DFT results

compound & space group & case & method & minimum of the magnetic-ion character at the VBM and at the CBM (DMFT, 0 if gapless or if the gap is set by a wide band) [%] \\
\hline
Ba₂CuNbO₆ (barium copper niobium oxide) & No. 141 & double counting: following, bands: pbesol, kelvin: 600 & PBEsol+DMFT at 600 K & 0.00 \\
intermetallic CoZn & No. 123 & double counting: fixed, bands: r2scan, kelvin: 600 & r2SCAN+DMFT at 600 K with a fixed double counting & 0.00 \\
Li₂Mn₂GaTe₅ (lithium manganese gallium telluride) & No. 1 & double counting: fixed, kelvin: 600 & r2SCAN+DMFT at 600 K with a fixed double counting & 0.00 \\
Ni₂Pd₅Te (nickel palladium telluride) & No. 12 & double counting: fixed, bands: pbesol, kelvin: 600 & PBEsol+DMFT at 600 K with a fixed double counting & 0.00 \\